First-principles data

We ran RPBE+D3 on zinc-blende AlP(110) surface (space group F4̄3m, cubic) (film 9.7 angstroms in thickness) and found that its electron affinity is 4.60 eV.
We ran DFT (PBEsol) on GaInN₂(100) surface (space group Pmn2₁, orthorhombic) (film 5.0 angstroms in thickness) and found that its electron affinity is 4.75 eV.
When the neutral Cr vacancy (V_Cr) (6-fold site) in a sheet of AlCr₃O₄Cl₄ (supercell size: 24 atoms) is calculated with DFT (r2SCAN) (remark: doubtful), the electron affinity is 6.65 eV.
We ran DFT (PBE) on InAlN₂(112̄0) surface (space group R3m, rhombohedral) (film 4.9 angstroms in thickness) and found that its electron affinity is 4.33 eV.
We ran DFT (PBEsol) on cuprite-type Ag₂O(111) surface (film 10.9 angstroms in thickness) and found that its electron affinity is 4.65 eV.
We ran DFT (r2SCAN) on antifluorite Li₂Se(110) surface (film 8.5 angstroms in thickness) and found that its electron affinity is 1.72 eV.
We ran PBEsol+D3(BJ) on ZnBeSe₂(110) surface (space group I4̄2d, tetragonal) (film 9.7 angstroms in thickness) and found that its electron affinity is 3.32 eV.
We ran DFT (PBEsol) on trirutile-type Ta₂MgO₆(001) surface (film 18.4 angstroms in thickness) and found that its electron affinity is 4.83 eV.